Bi2Si3O9 (space group P63/m), Mn substituting for Si, 1 in 6 by DFT-PBEsol -> calculated gap between filled and empty levels 0.507 eV
Nb2Tl5S4Cl9 (space group Immm), Si substituting for Tl (6-fold site), 1 in 10 by DFT (LDA) -> calculated gap between filled and empty levels 0.425 eV
GaIn3N4 (space group I-42m), tin-on-indium substitution (SnIn) (site 2 of 2), 16.7% Sn-doped by DFT (LDA) -> calculated gap between filled and empty levels 0.000 eV
Co2WSi3 (space group P-4m2), neutral Co vacancy, 24-atom cell by DFT-HSE06 -> calculated gap between filled and empty levels 0.000 eV
ZnHg2STe2 (space group Cm), antimony-on-tellurium substitution (SbTe) (site 2 of 4), 1 of 12 replaced by DFT-r2SCAN -> calculated gap between filled and empty levels 0.000 eV
InScN2 (space group P4mm), neutral missing indium atom (VIn) (site 2 of 3), 48-atom supercell by vdW-DF2 -> calculated gap between filled and empty levels 0.000 eV
scheelite-type yttrium orthovanadate (space group I41/a), ruthenium-on-vanadium substitution (Ru_V), 1 of 4 replaced by DFT-HSE06 -> calculated gap between filled and empty levels 2.071 eV, net spin moment of the cell 1 μB, largest spin moment on one atom 0.660 μB
Ge7S3SeTe3 (space group P1), neutral missing selenium atom (VSe), 70-atom supercell by optB88-vdW -> calculated gap between filled and empty levels 0.000 eV
Zn8Ge8SiAs15 (space group C2) by rVV10 -> calculated gap between filled and empty levels 0.000 eV
Cd2Hg2STe3 (space group Pmm2) by DFT (LDA) -> calculated gap between filled and empty levels 0.000 eV
InMn2GaO6 (space group R3), F substituting for O (3-fold site), 1 in 24 by DFT-PBEsol -> calculated gap between filled and empty levels 0.029 eV
Ga4W (space group Im-3m) by HISS -> calculated gap between filled and empty levels 0.034 eV